Simulation summary

r2SCAN gives TiFeRuSi(111) (space group F-43m, cubic) (spin polarisation off) (remark: may be polar) a surface energy per unit area of 3.29 J/m².
r2SCAN gives Ba3Y2O5F2(001) (space group I4/mmm, tetragonal) a surface energy per unit area of 0.40 J/m².
r2SCAN gives the (21-31) surface of Eu2Pd3Ag14 (space group R-3m) a surface energy per unit area of 1.04 J/m².
r2SCAN predicts that KBa3CaB3N6(11-20) (space group R-3m, rhombohedral) (remark: may be polar) has a surface energy per unit area of 0.97 J/m².
r2SCAN gives Ta6NiRh(110) (space group Pm-3, cubic) (spin polarisation off) a surface energy per unit area of 2.99 J/m².
r²SCAN+rVV10 gives ZnIn10Al8SiP20(-212) (space group P1, triclinic) (same orientation, cut at a different position) a surface energy per unit area of 1.01 J/m².
r2SCAN gives the (211) surface of IrPt6Ge (space group Fm-3m) a surface energy per unit area of 1.65 J/m².
r2SCAN gives LaSc7Au8Ge8(01-12) (space group P3m1, trigonal) a surface energy per unit area of 1.19 J/m².
PBEsol gives TlNbO3(110) (space group Fd-3m, cubic) a surface energy per unit area of 0.83 J/m².
r2SCAN predicts that Ti3BO(10-4) (space group P21/c, monoclinic) has a surface energy per unit area of 2.46 J/m².
r2SCAN predicts that Rh2GeAs(101) (space group Pmn21, orthorhombic) has a surface energy per unit area of 1.33 J/m².
PBEsol gives HfZrFe4Si2(111) (space group P4/mmm, tetragonal) (spin polarisation off) a surface energy per unit area of 2.81 J/m².
r2SCAN gives Ti3Ru6AlSi2(110) (space group C2/m, monoclinic) a surface energy per unit area of 2.90 J/m².
r2SCAN predicts that the (11-1) surface of Sn6As4OS (space group Cm) has a surface energy per unit area of 0.32 J/m².
r²SCAN+rVV10 predicts that LiAuSc6I12(3-1-21) (space group R-3, rhombohedral) has a surface energy per unit area of 0.29 J/m².
r²SCAN+U predicts that CaFe3O(PO4)3(100) (space group P21/m, monoclinic) has a surface energy per unit area of 0.73 J/m².
r²SCAN+rVV10 gives CaTbGaTe4(100) (space group Pnma, orthorhombic) a surface energy per unit area of 0.48 J/m².
r2SCAN gives the (10-11) surface of LuHf2B6 (space group R-3m) a surface energy per unit area of 3.15 J/m².
r2SCAN predicts that Sc6WN8(100) (space group Fm-3m, cubic) has a surface energy per unit area of 1.22 J/m².
r²SCAN+rVV10 predicts that BSe(0001) (space group R-3m, rhombohedral) has a surface energy per unit area of 0.15 J/m².
r2SCAN gives ScNiCu2(010) (space group Pmmn, orthorhombic) (spin polarisation off) a surface energy per unit area of 1.65 J/m².
r2SCAN gives Ba4Cu5Ag(100) (space group C2/m, monoclinic) a surface energy per unit area of 0.18 J/m².
r2SCAN gives pyrochlore Nd2Zr2O7(331) a surface energy per unit area of 1.29 J/m².
r2SCAN predicts that the (120) surface of Li7AgGa8Te16 (space group P-4) has a surface energy per unit area of 0.49 J/m².